Calculated properties

The band of the bend of NH bonded to Hf and Si (one mode per cell) at the reacting site after the step N-H* + HfCl4 → N-HfCl3* + HCl on α-cristobalite SiO2(101) with a surface NH2 density of 4.9 nm⁻² (lateral cell size 1.6 nm²) was studied in rev-vdW-DF2 (remark: such values missed their lab check in r2SCAN+rVV10; one of several forms of this termination; the product may have lower forms), where its harmonic wavenumber equals 1091 cm-1.